First-principles data

NpCl2F2 (space group P-1)
functional: r2SCAN+rVV10
electron mass within layers: 44 m_e
electron density of states mass: 22 m_e
effective density of conduction states at 300 K: 2.6e+21 per cm³
distance to the next conduction band of its spin: 0.06 eV
hole mass: 7.6 m_e
hole mass within layers: 5.2 m_e

Pr(HPO$_3$)(H$_2$PO$_2$)·2H$_2$O (space group P2$_1$2$_1$2$_1$)
functional: r2SCAN+rVV10
electron mass within layers: 1.3 m_e
electron density of states mass: 3.5 m_e
effective density of conduction states at 300 K: 1.6e+20 per cm³
distance to the next conduction band: 0.00 eV
hole mass: 3.1 m_e
hole mass within layers: 2.1 m_e

H$_2$TeO$_4$ (metatelluric acid) (space group P2$_1$/c)
functional: r2SCAN+rVV10
electron mass within layers: 0.57 m_e
electron density of states mass: 0.57 m_e
effective density of conduction states at 300 K: 1.1e+19 per cm³
distance to the next conduction band: 3.58 eV
hole mass: 2.5 m_e
hole mass within layers: 2.6 m_e

Ag(C$_8$H$_6$ON$_4$S)(PF$_6$) (space group Cm)
functional: r2SCAN+rVV10
electron mass within layers: 2.1 m_e
electron density of states mass: 5.3 m_e
effective density of conduction states at 300 K: 3e+20 per cm³
distance to the next conduction band: 0.36 eV
hole mass: 1.9 m_e
hole mass within layers: 1.3 m_e

C15H10CsNO5 (space group P21)
functional: r2SCAN+rVV10
electron mass within layers: 3.9 m_e
electron density of states mass: 5.8 m_e
effective density of conduction states at 300 K: 3.5e+20 per cm³
distance to the next conduction band: 0.22 eV
hole mass: 13 m_e
hole mass within layers: 11 m_e

H$_2$INaSe (space group Pmma)
functional: r2SCAN+rVV10
electron mass within layers: 0.40 m_e
electron density of states mass: 0.36 m_e
effective density of conduction states at 300 K: 5.4e+18 per cm³
distance to the next conduction band: 0.49 eV
hole mass: 1.1 m_e
hole mass within layers: 2.0 m_e

AsInSe$_3$ (space group Cmc2$_1$)
functional: r2SCAN+rVV10
electron mass within layers: 0.24 m_e
electron density of states mass: 0.44 m_e
effective density of conduction states at 300 K: 7.3e+18 per cm³
distance to the next conduction band: 0.10 eV
hole mass: 0.59 m_e
hole mass within layers: 0.42 m_e

Ti2IBr3 (space group Pmn21)
functional: r2SCAN+U+rVV10
electron mass within layers: 3.2 m_e
electron density of states mass: 3.7 m_e
effective density of conduction states at 300 K: 1.8e+20 per cm³
distance to the next conduction band of its spin: 0.00 eV
hole mass: 11 m_e
hole mass within layers: 7.8 m_e

FeSbO2At (space group P21/m)
functional: r2SCAN+rVV10
electron mass within layers: 3.2 m_e
electron density of states mass: 5.8 m_e
effective density of conduction states at 300 K: 3.5e+20 per cm³
distance to the next conduction band of its spin: 0.00 eV
hole mass: 1.4 m_e
hole mass within layers: 0.93 m_e

C$_4$H$_{14}$CdCl$_4$N$_2$ (space group P2$_1$/c)
functional: r2SCAN+rVV10
electron mass within layers: 0.62 m_e
electron density of states mass: 0.92 m_e
effective density of conduction states at 300 K: 2.2e+19 per cm³
distance to the next conduction band: 1.92 eV
hole mass: 3.8 m_e
hole mass within layers: 2.9 m_e

C$_8$H$_{20}$I$_4$N$_2$Pb (space group P2$_1$/c)
functional: r2SCAN+rVV10
electron mass within layers: 0.25 m_e
electron density of states mass: 2.1 m_e
effective density of conduction states at 300 K: 7.7e+19 per cm³
distance to the next conduction band: 0.00 eV
hole mass: 0.47 m_e
hole mass within layers: 0.32 m_e

AgN2Br (space group Amm2)
functional: r2SCAN+rVV10
electron mass within layers: 0.28 m_e
electron density of states mass: 0.69 m_e
effective density of conduction states at 300 K: 1.5e+19 per cm³
distance to the next conduction band: 1.13 eV
hole mass: 0.73 m_e
hole mass within layers: 0.49 m_e

H$_2$IO$_2$Y (space group P2$_1$/m)
functional: r2SCAN+rVV10
electron mass within layers: 2.4 m_e
electron density of states mass: 1.7 m_e
effective density of conduction states at 300 K: 5.6e+19 per cm³
distance to the next conduction band: 0.57 eV
hole mass: 0.65 m_e
hole mass within layers: 0.45 m_e

orthorhombic germanium selenide
functional: r2SCAN+rVV10
electron mass within layers: 1.2 m_e
electron density of states mass: 0.66 m_e
effective density of conduction states at 300 K: 1.3e+19 per cm³
distance to the next conduction band: 1.28 eV
hole mass: 1.0 m_e
hole mass within layers: 1.3 m_e

PdTeI2 (space group P-1)
functional: r2SCAN+rVV10
electron mass within layers: 0.46 m_e
electron density of states mass: 0.65 m_e
effective density of conduction states at 300 K: 1.3e+19 per cm³
distance to the next conduction band: 0.15 eV
hole mass: 0.86 m_e
hole mass within layers: 0.74 m_e

TlCaVO4 (space group P21/m)
functional: r2SCAN+rVV10
electron mass within layers: 3.6 m_e
electron density of states mass: 5.3 m_e
effective density of conduction states at 300 K: 3.1e+20 per cm³
distance to the next conduction band: 0.02 eV
hole mass: 1.4 m_e
hole mass within layers: 1.7 m_e

Cr2O2ClF (space group Pmm2)
functional: r2SCAN+U+rVV10
electron mass within layers: 1.4 m_e
electron density of states mass: 4.6 m_e
effective density of conduction states at 300 K: 2.5e+20 per cm³
distance to the next conduction band of its spin: 0.09 eV
distance to the conduction bottom of the other spin: 0.68 eV
hole mass: 1.5 m_e

Cd$_2$CP$_2$O$_6$Cl$_2$·5H$_2$O (space group P$\bar{1}$)
functional: r2SCAN+rVV10
electron mass within layers: 1.1 m_e
electron density of states mass: 0.89 m_e
effective density of conduction states at 300 K: 2.1e+19 per cm³
distance to the next conduction band: 0.30 eV
hole mass: 19 m_e
hole mass within layers: 14 m_e

NbOCl2 (space group C2/m)
functional: r2SCAN+rVV10
electron mass within layers: 0.66 m_e
electron density of states mass: 1.4 m_e
effective density of conduction states at 300 K: 4.3e+19 per cm³
distance to the next conduction band: 0.29 eV
hole mass: 21 m_e
hole mass within layers: 24 m_e

C14H18CuMo4N10O13 (space group P-1)
functional: r2SCAN+rVV10
electron mass within layers: 8.2 m_e
electron density of states mass: 6.2 m_e
effective density of conduction states at 300 K: 3.9e+20 per cm³
distance to the next conduction band of its spin: 0.53 eV
distance to the conduction bottom of the other spin: 0.61 eV
hole mass: 31 m_e

BrI$_2$Rh (space group C2/m)
functional: r2SCAN+rVV10
electron mass within layers: 1.2 m_e
electron density of states mass: 1.7 m_e
effective density of conduction states at 300 K: 5.3e+19 per cm³
distance to the next conduction band: 0.19 eV
hole mass: 2.3 m_e
hole mass within layers: 2.2 m_e

O$_6$SSb$_2$ (space group P2$_1$2$_1$2)
functional: r2SCAN+rVV10
electron mass within layers: 0.90 m_e
electron density of states mass: 2.8 m_e
effective density of conduction states at 300 K: 1.2e+20 per cm³
distance to the next conduction band: 0.07 eV
hole mass: 2.4 m_e
hole mass within layers: 1.9 m_e

PSe$_4$Y (space group P2$_1$/c)
functional: r2SCAN+rVV10
electron mass within layers: 0.81 m_e
electron density of states mass: 0.84 m_e
effective density of conduction states at 300 K: 1.9e+19 per cm³
distance to the next conduction band: 0.27 eV
hole mass: 1.5 m_e
hole mass within layers: 1.1 m_e

Cl$_4$HTl (space group C2/c)
functional: r2SCAN+rVV10
electron mass within layers: 0.76 m_e
electron density of states mass: 0.92 m_e
effective density of conduction states at 300 K: 2.2e+19 per cm³
distance to the next conduction band: 0.25 eV
hole mass: 3.0 m_e
hole mass within layers: 2.1 m_e

C7H3NO4Pb (space group P21/c)
functional: r2SCAN+rVV10
electron mass within layers: 6.8 m_e
electron density of states mass: 5.5 m_e
effective density of conduction states at 300 K: 3.2e+20 per cm³
distance to the next conduction band: 0.00 eV
hole mass: 4.5 m_e
hole mass within layers: 3.3 m_e

KN2SO2F5 (space group P21/m)
functional: r2SCAN+rVV10
electron mass within layers: 3.1 m_e
electron density of states mass: 6.0 m_e
effective density of conduction states at 300 K: 3.7e+20 per cm³
distance to the next conduction band: 0.00 eV
hole mass: 15 m_e
hole mass within layers: 10 m_e

HfS$_3$ (hafnium trisulfide) (space group Cmcm)
functional: r2SCAN+rVV10
electron mass within layers: 0.45 m_e
electron density of states mass: 1.0 m_e
effective density of conduction states at 300 K: 2.7e+19 per cm³
distance to the next conduction band: 0.65 eV
hole mass: 1.3 m_e
hole mass within layers: 0.93 m_e

Br$_6$InIr (space group C2)
functional: r2SCAN+rVV10
electron mass within layers: 3.0 m_e
electron density of states mass: 4.4 m_e
effective density of conduction states at 300 K: 2.3e+20 per cm³
distance to the next conduction band: 0.17 eV
hole mass: 1.8 m_e
hole mass within layers: 2.0 m_e

BrGdH$_2$S$_2$ (space group P2$_1$/m)
functional: r2SCAN+rVV10
electron mass within layers: 0.64 m_e
electron density of states mass: 0.54 m_e
effective density of conduction states at 300 K: 9.8e+18 per cm³
distance to the next conduction band of its spin: 0.77 eV
distance to the conduction bottom of the other spin: 0.27 eV
hole mass: 1.3 m_e

WO$_2$F$_2$ (tungsten difluoride dioxide) (space group Cmcm)
functional: r2SCAN+rVV10
electron mass within layers: 0.79 m_e
electron density of states mass: 5.3 m_e
effective density of conduction states at 300 K: 3.1e+20 per cm³
distance to the next conduction band: 0.00 eV
hole mass: 1.7 m_e
hole mass within layers: 1.1 m_e

BaCl$_8$Ga$_2$Hf (space group P2/m)
functional: r2SCAN+rVV10
electron mass within layers: 1.9 m_e
electron density of states mass: 2.2 m_e
effective density of conduction states at 300 K: 8.2e+19 per cm³
distance to the next conduction band: 0.06 eV
hole mass: 1.2 m_e
hole mass within layers: 0.97 m_e

Cl$_6$Hg$_2$Mn (space group C2/m)
functional: r2SCAN+U+rVV10
electron mass within layers: 0.42 m_e
electron density of states mass: 0.42 m_e
effective density of conduction states at 300 K: 6.9e+18 per cm³
distance to the next conduction band of its spin: 0.66 eV
hole mass: 2.6 m_e
hole mass within layers: 1.7 m_e